amorphous SiO₂ with 4.1×10¹⁴ OH/cm², reaction [C2H2N3]* + Hf(NMe2)4 → NMe2* + [C2H2N3]Hf(NMe2)3 (Hf(NMe2)4 = tetrakis(dimethylamido)hafnium) at a full inhibitor layer of 1,2,4-triazole (bound by triazole + OH* → C2H2N3* + H2O; 3.4 per nm²), lateral cell area 1.45 nm², under 10 Pa of gas by transition-state theory on r2SCAN+rVV10 (remark: not checked against measurements; one patch of a glass that a learned potential made; the slab has a lower form; with estimated vibrations) => Arrhenius activation energy for desorption of the gaseous product at 250 °C 0.90 eV, log₁₀ of the Arrhenius prefactor for desorption of the gaseous reaction product, in s⁻¹, at 250 °C 20.3, log10 k in s⁻¹ for the product desorption step at 250 °C 11.7